Calculated properties

We ran PBEsol on tetragonal MgYSc2O (space group P4/mmm, no. 123) and found that its ab-plane ρ × λ is 20.09 10⁻¹⁶ Ω m², its ρλ along the c-axis is 17.46 10⁻¹⁶ Ω m², its Hill-averaged Poisson ratio is 0.227, its isotropic aggregate V_P is 6.407 km/s, its polycrystalline shear wave velocity is 3.808 km/s and its Debye temperature from elastic constants is 470.7 K.
When trigonal ScAl5N6 (space group P31m, no. 157) is calculated with PET-OMAD-S (machine-learned potential) (remark: without LO-TO splitting), the top zone-centre optical mode is 742 1/cm.
We ran PBEsol on orthorhombic SrZn2O3 (space group Immm, no. 71) and found that its polycrystalline shear wave velocity is 3.085 km/s and its Debye temperature from elastic constants is 446.3 K.
When trigonal Rb3HCl2 (space group P-3m1, no. 164) is calculated with PBEsol, the m_e* is 0.46 m_0.
When trigonal HfTi2C3 (space group P-3m1, no. 164) is calculated with r2SCAN, the atomic volume is 13.1 Å³ per atom.
When orthorhombic NbCo5 (space group Cmmm, no. 65) is calculated with r2SCAN+rVV10, the N(E) within ~0.4 eV of E_F is 0.764 states/eV per atom, the spin polarization near E_F is -49.90 % and the largest local magnetic moment (spin contribution) is 1.756 μB.
When Ti3NbC2N2 (space group Pmm2) is calculated with r2SCAN-L, the N(E) within ~0.2 eV of E_F is 0.426 states/eV per atom, the spin polarization near E_F is 10.54 % and the largest local magnetic moment (spin contribution) is 0.574 μB.
When CePdSb (space group P63/mmc) is calculated with PBEsol, the calculated bandgap energy is 0.00 eV.
When trigonal Mg4SSeTe2 (space group P3m1, no. 156) is calculated with PBEsol, the Debye temperature from elastic constants is 214.9 K.
When LuInSe2 (space group R3m) (+1% biaxial strain in the (0001) plane) is calculated with r2SCAN, the energy difference ΔE with respect to the unstrained lattice is 1.380 meV per atom and the ⟨σ_∥⟩ (tension positive) is 0.803 GPa.
When orthorhombic Ga2AlAs3 (space group Cmc21, no. 36) is calculated with revTPSS (remark: doubtful: it includes the strain energy of another functional's geometry), the ΔE_f is -0.35 eV atom⁻¹.
We ran r2SCAN on cubic ScRhSe (space group F-43m, no. 216) (lattice parameters set to ScRhTe values) and found that its mean nearest-neighbor separation is 2.720 Å and its average distance from the Se site to its 4 nearest neighbors is 2.720 Å.